HSE06 ΔSCF on r2SCAN+rVV10 geometries predicts that an F atom (bonded to 2 Hf of the surface) of the adsorbed product of the step WF6 → WF5* + F* on clean (-111) face of HfO₂ in the monoclinic phase (adsorbed at an areal density of 0.76/nm²) (remark: its lab check passed, but had no case like this; the product may have lower forms) has a F 1s core-level binding energy (CLBE, from the surface's pre-adsorption vacuum level, aligned to one measured peak) of 689.29 eV.